Calculated properties

| Crystal | Symmetry | System | Functional | Result |
|---|---|---|---|---|
| Lu4Sb2BiAs | No. 160 | R3m-type order, 30% pairs of dissimilar atoms | PBEsol | volume 26.1 Å³ per atom |
| Sn4Mn4YCe2 | No. 71 | - | PET-OMat-S (machine-learned potential) | formation energy -0.31 eV per atom |